DFT results

Within rev-vdW-DF2, an ordered monolayer of the amine C8H19N (R-NH2 → RNH2*, R = octyl) on bare (111)-oriented iridium surface (3.93 molecules per square nanometre, with 1 in the computational cell) is found to have a gauche defect count of the molecular tails of 0 per cell, an average number of bonds between adsorbate and surface, Nb of 1 per molecule and a distance from the adsorbed molecule's N to the surface Ir it is bonded to of 2.18 Å.